1. Ti5NbCN5 in No. 156, neutral interstitial C (C(i)), supercell of 48 atoms: GAM density of states within about 0.4 eV of the Fermi energy 0.397 states/eV per atom
2. ReAgF6 in R-3, neutral F vacancy, 32-atom cell, from the pure elements: SevenNet-0 (machine-learned potential) E_f 3.65 eV